Calculations on HfO6Pb2Sn (R3m) with GGA-PBE (remark: doubtful) yield a shortest distance from Pb to another atom of 2.484 Å.